Relaxed structures from a DFT study of these cases:
- a 2-atom Fe cluster on Ti(0001)
- a single Fe adatom on Ti(0001)
- a 3-atom Fe cluster on Ti(0001)
- a 4-atom Fe cluster on Ti(0001)
- a 5-atom Fe cluster on Ti(0001)
- a 6-atom Fe cluster on Ti(0001)

They can include metastable forms and reference structures, such as a clean host or a free molecule. Learned potentials proposed many of the starting structures, and made any amorphous part.

A slab (FeTi64, net moment 13.3 μB), relaxed in PBEsol with the first 32 atoms held:
65
Lattice="11.6044 0 0 5.8022 10.0497 0 0 0 25.1666" pbc="T T F"
Ti 0 0 1.982
Ti 2.901 0 1.982
Ti 5.802 0 1.982
Ti 8.703 0 1.982
Ti 1.45 2.512 1.982
Ti 4.352 2.512 1.982
Ti 7.253 2.512 1.982
Ti 10.154 2.512 1.982
Ti 2.901 5.025 1.982
Ti 5.802 5.025 1.982
Ti 8.703 5.025 1.982
Ti 11.604 5.025 1.982
Ti 4.352 7.537 1.982
Ti 7.253 7.537 1.982
Ti 10.154 7.537 1.982
Ti 13.055 7.537 1.982
Ti 2.901 1.675 4.273
Ti 5.802 1.675 4.273
Ti 8.703 1.675 4.273
Ti 11.604 1.675 4.273
Ti 4.352 4.187 4.273
Ti 7.253 4.187 4.273
Ti 10.154 4.187 4.273
Ti 13.055 4.187 4.273
Ti 5.802 6.7 4.273
Ti 8.703 6.7 4.273
Ti 11.604 6.7 4.273
Ti 14.506 6.7 4.273
Ti 7.253 9.212 4.273
Ti 10.154 9.212 4.273
Ti 13.055 9.212 4.273
Ti 15.956 9.212 4.273
Ti 1.478 2.492 6.555
Ti 10.123 2.493 6.559
Ti 5.802 4.952 6.624
Ti 11.602 5.06 6.553
Ti 7.314 7.574 6.625
Ti 15.894 7.573 6.625
Ti 8.726 0.049 6.694
Ti 2.877 0.052 6.697
Ti 4.289 2.511 6.697
Ti 7.309 2.509 6.694
Ti 2.982 5.072 6.674
Ti 8.625 5.069 6.676
Ti 10.186 7.489 6.698
Ti 13.023 7.487 6.697
Ti 5.802 9.962 6.676
Ti 11.603 10.047 6.651
Ti 11.604 1.731 8.721
Ti 10.202 4.159 8.717
Ti 13.012 4.162 8.707
Ti 5.802 6.698 8.675
Ti 5.797 1.673 8.785
Ti 10.152 9.21 8.789
Ti 13.052 9.208 8.788
Ti 2.801 1.73 8.893
Ti 8.789 1.724 8.886
Ti 4.409 4.175 8.854
Ti 7.195 4.171 8.853
Ti 11.604 6.584 8.893
Ti 8.684 6.754 8.853
Ti 14.524 6.755 8.854
Ti 7.291 9.17 8.853
Ti 15.915 9.171 8.852
Fe 11.621 3.365 10.238

A slab (FeTi64, net moment 13.3 μB), relaxed in PBEsol with the first 32 atoms held:
65
Lattice="11.6044 0 0 5.8022 10.0497 0 0 0 25.1666" pbc="T T F"
Ti 0 0 1.982
Ti 2.901 0 1.982
Ti 5.802 0 1.982
Ti 8.703 0 1.982
Ti 1.45 2.512 1.982
Ti 4.352 2.512 1.982
Ti 7.253 2.512 1.982
Ti 10.154 2.512 1.982
Ti 2.901 5.025 1.982
Ti 5.802 5.025 1.982
Ti 8.703 5.025 1.982
Ti 11.604 5.025 1.982
Ti 4.352 7.537 1.982
Ti 7.253 7.537 1.982
Ti 10.154 7.537 1.982
Ti 13.055 7.537 1.982
Ti 2.901 1.675 4.273
Ti 5.802 1.675 4.273
Ti 8.703 1.675 4.273
Ti 11.604 1.675 4.273
Ti 4.352 4.187 4.273
Ti 7.253 4.187 4.273
Ti 10.154 4.187 4.273
Ti 13.055 4.187 4.273
Ti 5.802 6.7 4.273
Ti 8.703 6.7 4.273
Ti 11.604 6.7 4.273
Ti 14.506 6.7 4.273
Ti 7.253 9.212 4.273
Ti 10.154 9.212 4.273
Ti 13.055 9.212 4.273
Ti 15.956 9.212 4.273
Ti 8.705 0.032 6.558
Ti 4.411 2.546 6.623
Ti 12.981 2.541 6.627
Ti 4.381 7.523 6.558
Ti 13.02 7.517 6.553
Ti 8.691 9.97 6.628
Ti 0.071 0.04 6.682
Ti 5.717 0.046 6.678
Ti 7.282 2.458 6.694
Ti 10.114 2.463 6.697
Ti 2.898 4.927 6.678
Ti 8.701 5.024 6.65
Ti 5.769 5.077 6.694
Ti 11.627 5.079 6.695
Ti 7.189 7.526 6.698
Ti 10.212 7.528 6.696
Ti 2.898 1.672 8.672
Ti 14.503 6.75 8.713
Ti 13.098 9.184 8.713
Ti 15.904 9.181 8.725
Ti 7.25 4.186 8.783
Ti 10.158 4.188 8.786
Ti 8.704 6.702 8.786
Ti 8.7 1.568 8.887
Ti 5.782 1.734 8.856
Ti 11.614 1.728 8.857
Ti 4.392 4.139 8.856
Ti 13.01 4.14 8.851
Ti 5.707 6.75 8.889
Ti 11.705 6.756 8.895
Ti 7.304 9.193 8.858
Ti 10.091 9.197 8.852
Fe 14.483 8.36 10.239

A slab (FeTi64, net moment 5 μB), relaxed in r2SCAN+rVV10 with the first 32 atoms held:
65
Lattice="11.712 0 0 5.856 10.1429 0 0 0 25.4" pbc="T T F"
Ti 0 0 2
Ti 2.928 0 2
Ti 5.856 0 2
Ti 8.784 0 2
Ti 1.464 2.535 2
Ti 4.392 2.535 2
Ti 7.32 2.535 2
Ti 10.248 2.535 2
Ti 2.928 5.072 2
Ti 5.856 5.072 2
Ti 8.784 5.072 2
Ti 11.712 5.072 2
Ti 4.392 7.607 2
Ti 7.32 7.607 2
Ti 10.248 7.607 2
Ti 13.176 7.607 2
Ti 2.928 1.691 4.313
Ti 5.856 1.691 4.313
Ti 8.784 1.691 4.313
Ti 11.712 1.691 4.313
Ti 4.392 4.226 4.313
Ti 7.32 4.226 4.313
Ti 10.248 4.226 4.313
Ti 13.176 4.226 4.313
Ti 5.856 6.762 4.313
Ti 8.784 6.762 4.313
Ti 11.712 6.762 4.313
Ti 14.64 6.762 4.313
Ti 7.32 9.297 4.313
Ti 10.248 9.297 4.313
Ti 13.176 9.297 4.313
Ti 16.104 9.297 4.313
Ti 1.474 2.526 6.713
Ti 10.237 2.528 6.714
Ti 11.71 5.084 6.712
Ti 2.93 0.009 6.812
Ti 5.856 0.001 6.767
Ti 8.784 0.009 6.812
Ti 4.382 2.532 6.813
Ti 7.329 2.532 6.812
Ti 2.957 5.088 6.763
Ti 5.856 5.06 6.772
Ti 8.757 5.087 6.764
Ti 7.33 7.613 6.771
Ti 10.257 7.603 6.813
Ti 13.167 7.6 6.813
Ti 16.094 7.614 6.771
Ti 5.856 10.112 6.766
Ti 11.712 1.69 8.906
Ti 10.245 4.227 8.903
Ti 13.18 4.228 8.898
Ti 5.856 6.762 8.943
Ti 2.852 1.734 9.033
Ti 5.855 1.666 8.986
Ti 8.858 1.733 9.033
Ti 4.403 4.234 8.992
Ti 7.31 4.234 8.992
Ti 11.712 6.671 9.035
Ti 8.773 6.767 8.991
Ti 14.652 6.767 8.992
Ti 7.32 9.287 8.991
Ti 10.271 9.31 8.988
Ti 13.154 9.309 8.986
Ti 16.105 9.286 8.992
Fe 11.72 3.392 10.656

A slab (FeTi64, net moment 6.1 μB), relaxed in RPBE with the first 32 atoms held:
65
Lattice="11.8676 0 0 5.9338 10.2777 0 0 0 25.7376" pbc="T T F"
Ti 0 0 2.027
Ti 2.967 0 2.027
Ti 5.934 0 2.027
Ti 8.9 0 2.027
Ti 1.483 2.569 2.027
Ti 4.451 2.569 2.027
Ti 7.418 2.569 2.027
Ti 10.384 2.569 2.027
Ti 2.967 5.139 2.027
Ti 5.934 5.139 2.027
Ti 8.9 5.139 2.027
Ti 11.867 5.139 2.027
Ti 4.451 7.708 2.027
Ti 7.418 7.708 2.027
Ti 10.384 7.708 2.027
Ti 13.351 7.708 2.027
Ti 2.967 1.713 4.37
Ti 5.934 1.713 4.37
Ti 8.9 1.713 4.37
Ti 11.867 1.713 4.37
Ti 4.451 4.282 4.37
Ti 7.418 4.282 4.37
Ti 10.384 4.282 4.37
Ti 13.351 4.282 4.37
Ti 5.934 6.852 4.37
Ti 8.9 6.852 4.37
Ti 11.867 6.852 4.37
Ti 14.835 6.852 4.37
Ti 7.418 9.421 4.37
Ti 10.384 9.421 4.37
Ti 13.351 9.421 4.37
Ti 16.318 9.421 4.37
Ti 1.509 2.552 6.736
Ti 10.359 2.554 6.738
Ti 11.866 5.17 6.735
Ti 5.934 0 6.811
Ti 5.935 5.1 6.815
Ti 3.018 5.168 6.816
Ti 8.853 5.166 6.818
Ti 7.451 7.728 6.816
Ti 16.285 7.729 6.815
Ti 5.934 10.223 6.819
Ti 2.952 0.032 6.858
Ti 8.917 0.031 6.857
Ti 4.413 2.569 6.857
Ti 7.452 2.569 6.857
Ti 10.405 7.679 6.858
Ti 13.331 7.676 6.858
Ti 5.933 1.696 9.02
Ti 11.868 1.745 8.958
Ti 10.412 4.267 8.956
Ti 13.327 4.268 8.95
Ti 5.934 6.852 8.972
Ti 10.399 9.429 9.021
Ti 13.336 9.428 9.021
Ti 2.886 1.76 9.091
Ti 8.978 1.758 9.089
Ti 4.471 4.285 9.052
Ti 7.399 4.285 9.053
Ti 11.868 6.757 9.091
Ti 8.89 6.867 9.052
Ti 14.847 6.867 9.052
Ti 7.425 9.405 9.052
Ti 16.311 9.405 9.053
Fe 11.877 3.435 10.612

A slab (Fe2Ti64, net moment 11.1 μB), relaxed in PBEsol with the first 32 atoms held:
66
Lattice="11.6044 0 0 5.8022 10.0497 0 0 0 25.1666" pbc="T T F"
Ti 0 0 1.982
Ti 2.901 0 1.982
Ti 5.802 0 1.982
Ti 8.703 0 1.982
Ti 1.45 2.512 1.982
Ti 4.352 2.512 1.982
Ti 7.253 2.512 1.982
Ti 10.154 2.512 1.982
Ti 2.901 5.025 1.982
Ti 5.802 5.025 1.982
Ti 8.703 5.025 1.982
Ti 11.604 5.025 1.982
Ti 4.352 7.537 1.982
Ti 7.253 7.537 1.982
Ti 10.154 7.537 1.982
Ti 13.055 7.537 1.982
Ti 2.901 1.675 4.273
Ti 5.802 1.675 4.273
Ti 8.703 1.675 4.273
Ti 11.604 1.675 4.273
Ti 4.352 4.187 4.273
Ti 7.253 4.187 4.273
Ti 10.154 4.187 4.273
Ti 13.055 4.187 4.273
Ti 5.802 6.7 4.273
Ti 8.703 6.7 4.273
Ti 11.604 6.7 4.273
Ti 14.506 6.7 4.273
Ti 7.253 9.212 4.273
Ti 10.154 9.212 4.273
Ti 13.055 9.212 4.273
Ti 15.956 9.212 4.273
Ti 11.658 4.942 6.514
Ti 10.107 7.492 6.491
Ti 10.104 2.408 6.649
Ti 8.655 5.112 6.629
Ti 4.381 7.484 6.645
Ti 13.151 7.622 6.598
Ti 5.809 9.997 6.616
Ti 11.676 10.046 6.606
Ti 8.652 0.019 6.689
Ti 2.798 0.072 6.657
Ti 4.347 2.45 6.698
Ti 7.291 2.58 6.697
Ti 13.072 2.585 6.678
Ti 5.808 5.005 6.681
Ti 14.413 5.038 6.737
Ti 7.328 7.565 6.756
Ti 11.654 6.668 8.608
Ti 10.156 4.209 8.682
Ti 10.138 9.182 8.65
Ti 15.948 9.195 8.749
Ti 5.836 1.641 8.823
Ti 11.645 1.626 8.769
Ti 4.337 4.188 8.798
Ti 5.81 6.678 8.826
Ti 8.638 1.644 8.882
Ti 2.844 1.754 8.877
Ti 7.312 4.247 8.87
Ti 14.549 6.732 8.854
Ti 7.182 9.263 8.893
Ti 12.916 4.213 8.953
Ti 8.901 6.704 9.011
Ti 12.939 9.176 8.953
Fe 10.56 5.682 10.29
Fe 11.019 8.13 10.274

A slab (Fe2Ti64, net moment 12.8 μB), relaxed in PBEsol with the first 32 atoms held:
66
Lattice="11.6044 0 0 5.8022 10.0497 0 0 0 25.1666" pbc="T T F"
Ti 0 0 1.982
Ti 2.901 0 1.982
Ti 5.802 0 1.982
Ti 8.703 0 1.982
Ti 1.45 2.512 1.982
Ti 4.352 2.512 1.982
Ti 7.253 2.512 1.982
Ti 10.154 2.512 1.982
Ti 2.901 5.025 1.982
Ti 5.802 5.025 1.982
Ti 8.703 5.025 1.982
Ti 11.604 5.025 1.982
Ti 4.352 7.537 1.982
Ti 7.253 7.537 1.982
Ti 10.154 7.537 1.982
Ti 13.055 7.537 1.982
Ti 2.901 1.675 4.273
Ti 5.802 1.675 4.273
Ti 8.703 1.675 4.273
Ti 11.604 1.675 4.273
Ti 4.352 4.187 4.273
Ti 7.253 4.187 4.273
Ti 10.154 4.187 4.273
Ti 13.055 4.187 4.273
Ti 5.802 6.7 4.273
Ti 8.703 6.7 4.273
Ti 11.604 6.7 4.273
Ti 14.506 6.7 4.273
Ti 7.253 9.212 4.273
Ti 10.154 9.212 4.273
Ti 13.055 9.212 4.273
Ti 15.956 9.212 4.273
Ti 8.659 0.086 6.515
Ti 15.892 7.519 6.49
Ti 0.123 0.04 6.597
Ti 5.69 0.004 6.649
Ti 4.31 2.54 6.617
Ti 13.03 2.562 6.647
Ti 13.107 7.451 6.632
Ti 7.287 7.6 6.605
Ti 10.119 2.425 6.738
Ti 7.322 2.487 6.681
Ti 5.815 4.899 6.659
Ti 11.589 5.033 6.681
Ti 8.65 5.051 6.697
Ti 10.226 7.534 6.699
Ti 8.696 9.999 6.691
Ti 2.962 5.081 6.759
Ti 15.956 9.273 8.605
Ti 5.766 6.706 8.65
Ti 13.078 9.203 8.684
Ti 2.884 1.678 8.757
Ti 5.777 1.73 8.769
Ti 10.145 4.174 8.801
Ti 13.042 4.208 8.828
Ti 8.685 6.74 8.826
Ti 11.652 1.696 8.853
Ti 4.359 4.101 8.89
Ti 7.296 4.096 8.878
Ti 11.685 6.718 8.865
Ti 10.097 9.171 8.883
Ti 8.657 1.542 8.957
Ti 14.615 6.871 9.018
Ti 7.165 9.132 8.95
Fe 5.309 8.002 10.269
Fe 14.556 8.832 10.29

A slab (Fe2Ti64, net moment 9.2 μB), relaxed in r2SCAN+rVV10 with the first 32 atoms held:
66
Lattice="11.712 0 0 5.856 10.1429 0 0 0 25.4" pbc="T T F"
Ti 0 0 2
Ti 2.928 0 2
Ti 5.856 0 2
Ti 8.784 0 2
Ti 1.464 2.535 2
Ti 4.392 2.535 2
Ti 7.32 2.535 2
Ti 10.248 2.535 2
Ti 2.928 5.072 2
Ti 5.856 5.072 2
Ti 8.784 5.072 2
Ti 11.712 5.072 2
Ti 4.392 7.607 2
Ti 7.32 7.607 2
Ti 10.248 7.607 2
Ti 13.176 7.607 2
Ti 2.928 1.691 4.313
Ti 5.856 1.691 4.313
Ti 8.784 1.691 4.313
Ti 11.712 1.691 4.313
Ti 4.392 4.226 4.313
Ti 7.32 4.226 4.313
Ti 10.248 4.226 4.313
Ti 13.176 4.226 4.313
Ti 5.856 6.762 4.313
Ti 8.784 6.762 4.313
Ti 11.712 6.762 4.313
Ti 14.64 6.762 4.313
Ti 7.32 9.297 4.313
Ti 10.248 9.297 4.313
Ti 13.176 9.297 4.313
Ti 16.104 9.297 4.313
Ti 8.727 0.043 6.646
Ti 0.092 0.035 6.677
Ti 5.789 0.016 6.739
Ti 4.384 7.544 6.669
Ti 7.334 7.63 6.745
Ti 2.941 0.001 6.785
Ti 7.353 2.519 6.805
Ti 10.23 2.464 6.835
Ti 4.368 2.572 6.777
Ti 13.151 2.571 6.809
Ti 5.893 5.02 6.779
Ti 8.78 5.069 6.794
Ti 11.684 5.063 6.783
Ti 14.647 5.123 6.841
Ti 10.285 7.63 6.808
Ti 13.23 7.561 6.772
Ti 16.12 9.344 8.709
Ti 5.859 6.757 8.923
Ti 13.107 9.319 8.861
Ti 2.914 1.702 8.974
Ti 5.829 1.717 8.96
Ti 7.353 4.186 9.009
Ti 10.251 4.181 8.988
Ti 4.397 4.255 9.012
Ti 13.177 4.279 8.997
Ti 8.78 6.756 8.978
Ti 11.752 6.76 8.994
Ti 7.309 9.276 8.996
Ti 10.222 9.302 9.011
Ti 8.754 1.575 9.085
Ti 11.711 1.611 9.053
Ti 14.731 6.935 9.169
Fe 14.744 9.268 10.632
Fe 5.42 8.517 10.655

A slab (Fe2Ti64, net moment 9 μB), relaxed in RPBE with the first 32 atoms held:
66
Lattice="11.8676 0 0 5.9338 10.2777 0 0 0 25.7376" pbc="T T F"
Ti 0 0 2.027
Ti 2.967 0 2.027
Ti 5.934 0 2.027
Ti 8.9 0 2.027
Ti 1.483 2.569 2.027
Ti 4.451 2.569 2.027
Ti 7.418 2.569 2.027
Ti 10.384 2.569 2.027
Ti 2.967 5.139 2.027
Ti 5.934 5.139 2.027
Ti 8.9 5.139 2.027
Ti 11.867 5.139 2.027
Ti 4.451 7.708 2.027
Ti 7.418 7.708 2.027
Ti 10.384 7.708 2.027
Ti 13.351 7.708 2.027
Ti 2.967 1.713 4.37
Ti 5.934 1.713 4.37
Ti 8.9 1.713 4.37
Ti 11.867 1.713 4.37
Ti 4.451 4.282 4.37
Ti 7.418 4.282 4.37
Ti 10.384 4.282 4.37
Ti 13.351 4.282 4.37
Ti 5.934 6.852 4.37
Ti 8.9 6.852 4.37
Ti 11.867 6.852 4.37
Ti 14.835 6.852 4.37
Ti 7.418 9.421 4.37
Ti 10.384 9.421 4.37
Ti 13.351 9.421 4.37
Ti 16.318 9.421 4.37
Ti 8.861 0.067 6.688
Ti 16.278 7.681 6.699
Ti 0.106 0.03 6.751
Ti 5.841 0.018 6.797
Ti 4.43 2.596 6.816
Ti 13.337 2.611 6.836
Ti 5.951 5.054 6.812
Ti 8.869 5.146 6.839
Ti 11.857 5.138 6.842
Ti 13.4 7.637 6.802
Ti 7.447 7.757 6.789
Ti 8.889 10.245 6.849
Ti 7.454 2.54 6.852
Ti 10.348 2.493 6.895
Ti 3.007 5.194 6.898
Ti 10.441 7.714 6.859
Ti 16.311 9.487 8.838
Ti 5.914 6.844 8.914
Ti 13.328 9.43 8.905
Ti 2.956 1.713 9.009
Ti 5.903 1.731 9.025
Ti 10.376 4.274 9.027
Ti 13.356 4.322 9.048
Ti 8.896 6.85 9.034
Ti 8.847 1.582 9.145
Ti 11.899 1.691 9.062
Ti 7.454 4.232 9.061
Ti 4.462 4.26 9.077
Ti 11.929 6.856 9.066
Ti 7.343 9.362 9.125
Ti 10.346 9.407 9.069
Ti 14.925 7.022 9.22
Fe 5.343 8.31 10.689
Fe 14.856 9.144 10.662

A slab (Fe3Ti64, net moment 11.8 μB), relaxed in PBEsol with the first 32 atoms held:
67
Lattice="11.6044 0 0 5.8022 10.0497 0 0 0 25.1666" pbc="T T F"
Ti 0 0 1.982
Ti 2.901 0 1.982
Ti 5.802 0 1.982
Ti 8.703 0 1.982
Ti 1.45 2.512 1.982
Ti 4.352 2.512 1.982
Ti 7.253 2.512 1.982
Ti 10.154 2.512 1.982
Ti 2.901 5.025 1.982
Ti 5.802 5.025 1.982
Ti 8.703 5.025 1.982
Ti 11.604 5.025 1.982
Ti 4.352 7.537 1.982
Ti 7.253 7.537 1.982
Ti 10.154 7.537 1.982
Ti 13.055 7.537 1.982
Ti 2.901 1.675 4.273
Ti 5.802 1.675 4.273
Ti 8.703 1.675 4.273
Ti 11.604 1.675 4.273
Ti 4.352 4.187 4.273
Ti 7.253 4.187 4.273
Ti 10.154 4.187 4.273
Ti 13.055 4.187 4.273
Ti 5.802 6.7 4.273
Ti 8.703 6.7 4.273
Ti 11.604 6.7 4.273
Ti 14.506 6.7 4.273
Ti 7.253 9.212 4.273
Ti 10.154 9.212 4.273
Ti 13.055 9.212 4.273
Ti 15.956 9.212 4.273
Ti 0.134 0.011 6.497
Ti 8.631 0.111 6.496
Ti 4.296 7.419 6.497
Ti 4.353 2.514 6.617
Ti 5.702 0.007 6.659
Ti 7.305 2.498 6.734
Ti 10.083 2.467 6.656
Ti 1.506 2.597 6.659
Ti 5.848 4.934 6.659
Ti 11.592 4.977 6.708
Ti 8.668 5.063 6.707
Ti 14.498 5.075 6.734
Ti 13.133 7.497 6.654
Ti 7.251 7.624 6.656
Ti 10.206 7.551 6.707
Ti 8.667 10.015 6.734
Ti 15.957 9.212 8.461
Ti 11.614 1.66 8.721
Ti 5.786 6.7 8.721
Ti 13.065 9.227 8.719
Ti 2.947 1.693 8.82
Ti 5.766 1.706 8.821
Ti 4.346 4.14 8.824
Ti 10.121 4.132 8.838
Ti 11.671 6.701 8.838
Ti 8.674 6.758 8.838
Ti 7.298 4.152 8.895
Ti 13.066 4.242 8.895
Ti 10.102 9.193 8.896
Ti 8.774 1.536 9.011
Ti 14.591 6.83 9.01
Ti 7.1 9.221 9.011
Fe 10.654 0.474 10.375
Fe 5.241 8.119 10.376
Fe 14.561 8.979 10.373

A slab (Fe3Ti64, net moment 10.7 μB), relaxed in PBEsol with the first 32 atoms held:
67
Lattice="11.6044 0 0 5.8022 10.0497 0 0 0 25.1666" pbc="T T F"
Ti 0 0 1.982
Ti 2.901 0 1.982
Ti 5.802 0 1.982
Ti 8.703 0 1.982
Ti 1.45 2.512 1.982
Ti 4.352 2.512 1.982
Ti 7.253 2.512 1.982
Ti 10.154 2.512 1.982
Ti 2.901 5.025 1.982
Ti 5.802 5.025 1.982
Ti 8.703 5.025 1.982
Ti 11.604 5.025 1.982
Ti 4.352 7.537 1.982
Ti 7.253 7.537 1.982
Ti 10.154 7.537 1.982
Ti 13.055 7.537 1.982
Ti 2.901 1.675 4.273
Ti 5.802 1.675 4.273
Ti 8.703 1.675 4.273
Ti 11.604 1.675 4.273
Ti 4.352 4.187 4.273
Ti 7.253 4.187 4.273
Ti 10.154 4.187 4.273
Ti 13.055 4.187 4.273
Ti 5.802 6.7 4.273
Ti 8.703 6.7 4.273
Ti 11.604 6.7 4.273
Ti 14.506 6.7 4.273
Ti 7.253 9.212 4.273
Ti 10.154 9.212 4.273
Ti 13.055 9.212 4.273
Ti 15.956 9.212 4.273
Ti 8.617 4.974 6.515
Ti 10.178 7.445 6.482
Ti 8.629 10.022 6.512
Ti 5.915 0.079 6.565
Ti 10.172 2.388 6.626
Ti 4.397 2.508 6.607
Ti 11.675 5.112 6.618
Ti 7.18 7.646 6.649
Ti 14.489 10.014 6.648
Ti 0.095 0.014 6.733
Ti 7.272 2.582 6.731
Ti 12.954 2.605 6.705
Ti 2.91 4.973 6.715
Ti 5.859 5.036 6.749
Ti 15.926 7.517 6.651
Ti 12.96 7.599 6.768
Ti 10.138 4.197 8.636
Ti 10.217 9.206 8.558
Ti 2.919 1.642 8.707
Ti 8.652 6.646 8.673
Ti 8.713 1.619 8.831
Ti 14.493 6.694 8.817
Ti 5.753 6.75 8.849
Ti 15.972 9.213 8.779
Ti 5.734 1.66 8.883
Ti 11.567 1.651 8.912
Ti 4.368 4.129 8.856
Ti 12.964 4.296 8.907
Ti 13.057 9.297 8.911
Ti 7.357 4.248 8.957
Ti 11.426 6.676 9.024
Ti 7.494 9.237 9.054
Fe 4.048 0.603 10.264
Fe 9.77 5.638 10.305
Fe 9.453 8.117 10.3

A slab (Fe3Ti64, net moment 12.9 μB), relaxed in PBEsol with the first 32 atoms held:
67
Lattice="11.6044 0 0 5.8022 10.0497 0 0 0 25.1666" pbc="T T F"
Ti 0 0 1.982
Ti 2.901 0 1.982
Ti 5.802 0 1.982
Ti 8.703 0 1.982
Ti 1.45 2.512 1.982
Ti 4.352 2.512 1.982
Ti 7.253 2.512 1.982
Ti 10.154 2.512 1.982
Ti 2.901 5.025 1.982
Ti 5.802 5.025 1.982
Ti 8.703 5.025 1.982
Ti 11.604 5.025 1.982
Ti 4.352 7.537 1.982
Ti 7.253 7.537 1.982
Ti 10.154 7.537 1.982
Ti 13.055 7.537 1.982
Ti 2.901 1.675 4.273
Ti 5.802 1.675 4.273
Ti 8.703 1.675 4.273
Ti 11.604 1.675 4.273
Ti 4.352 4.187 4.273
Ti 7.253 4.187 4.273
Ti 10.154 4.187 4.273
Ti 13.055 4.187 4.273
Ti 5.802 6.7 4.273
Ti 8.703 6.7 4.273
Ti 11.604 6.7 4.273
Ti 14.506 6.7 4.273
Ti 7.253 9.212 4.273
Ti 10.154 9.212 4.273
Ti 13.055 9.212 4.273
Ti 15.956 9.212 4.273
Ti 1.437 2.474 6.502
Ti 4.258 2.508 6.535
Ti 11.438 5.14 6.475
Ti 3.031 0.048 6.558
Ti 3.018 5.101 6.551
Ti 11.672 9.952 6.632
Ti 7.317 2.529 6.679
Ti 10.208 2.488 6.694
Ti 5.739 4.866 6.706
Ti 8.475 5.067 6.721
Ti 10.143 7.515 6.674
Ti 15.944 7.594 6.658
Ti 7.264 7.657 6.682
Ti 14.522 10.046 6.655
Ti 11.669 0.146 6.802
Ti 13.045 7.406 6.764
Fe 2.457 1.553 8.425
Ti 12.945 4.354 8.485
Ti 5.63 1.609 8.67
Ti 5.834 6.636 8.692
Ti 8.749 1.63 8.825
Ti 10.082 4.234 8.755
Ti 13.098 9.185 8.824
Ti 15.997 9.233 8.824
Ti 10.146 9.264 8.791
Ti 7.075 4.069 8.937
Ti 11.545 6.645 8.94
Ti 14.626 6.611 8.886
Ti 8.652 6.777 8.875
Ti 7.362 9.404 8.86
Ti 4.027 3.798 8.953
Ti 11.792 1.936 9.184
Fe 11.644 4.314 10.248
Fe 2.251 3.166 10.375
Ti 3.19 1.417 10.562

A slab (Fe3Ti64, net moment 11.2 μB), relaxed in r2SCAN+rVV10 with the first 32 atoms held:
67
Lattice="11.712 0 0 5.856 10.1429 0 0 0 25.4" pbc="T T F"
Ti 0 0 2
Ti 2.928 0 2
Ti 5.856 0 2
Ti 8.784 0 2
Ti 1.464 2.535 2
Ti 4.392 2.535 2
Ti 7.32 2.535 2
Ti 10.248 2.535 2
Ti 2.928 5.072 2
Ti 5.856 5.072 2
Ti 8.784 5.072 2
Ti 11.712 5.072 2
Ti 4.392 7.607 2
Ti 7.32 7.607 2
Ti 10.248 7.607 2
Ti 13.176 7.607 2
Ti 2.928 1.691 4.313
Ti 5.856 1.691 4.313
Ti 8.784 1.691 4.313
Ti 11.712 1.691 4.313
Ti 4.392 4.226 4.313
Ti 7.32 4.226 4.313
Ti 10.248 4.226 4.313
Ti 13.176 4.226 4.313
Ti 5.856 6.762 4.313
Ti 8.784 6.762 4.313
Ti 11.712 6.762 4.313
Ti 14.64 6.762 4.313
Ti 7.32 9.297 4.313
Ti 10.248 9.297 4.313
Ti 13.176 9.297 4.313
Ti 16.104 9.297 4.313
Ti 0.077 0.01 6.647
Ti 8.74 0.064 6.648
Ti 4.361 7.538 6.648
Ti 4.393 2.536 6.767
Ti 7.354 2.498 6.828
Ti 10.179 2.502 6.768
Ti 13.215 2.612 6.754
Ti 5.903 5.004 6.755
Ti 11.699 5.039 6.8
Ti 8.761 5.101 6.8
Ti 14.657 5.122 6.827
Ti 10.284 7.614 6.799
Ti 13.243 7.566 6.769
Ti 7.324 7.687 6.769
Ti 8.734 10.135 6.827
Ti 11.63 10.139 6.755
Ti 16.105 9.3 8.711
Ti 11.754 1.71 8.859
Ti 5.851 6.72 8.863
Ti 13.142 9.325 8.863
Ti 2.927 1.71 8.981
Ti 5.842 1.681 8.983
Ti 4.408 4.219 8.98
Ti 7.366 4.172 9.01
Ti 10.237 4.197 8.988
Ti 13.202 4.295 9.009
Ti 8.764 6.788 8.987
Ti 11.745 6.769 8.987
Ti 10.177 9.288 9.008
Ti 8.834 1.573 9.14
Ti 14.718 6.864 9.142
Ti 7.194 9.316 9.14
Fe 10.745 0.469 10.742
Fe 5.282 8.213 10.745
Fe 14.72 9.07 10.745
